{"compound": "Hf-site W in free-standing 1T-HfSe2 single layer", "method": "DFT-HSE06", "remark": "r2SCAN+rVV10 and HSE06 give different structures; such sites, shapes and spins missed their lab check", "d_NN(W–Se), q = +1 [Å]": 2.37, "Bader (QTAIM) charge of the W atom, q = +1 [e]": 1.54}